Calculated properties

| formula | symmetry | theory | E_above_hull [meV/atom] | cohesive energy E_c [eV per atom] | crystal density [g/cm³] |
|---|---|---|---|---|---|
| YCe₂K₃S₆ | C2/m, #12 | r²SCAN+rVV10 | 4 | 5.02 | 3.46 |
| C₇H₇Br₂N | P2₁/c, #14 | r²SCAN+rVV10 | 240 | 4.63 | 2.23 |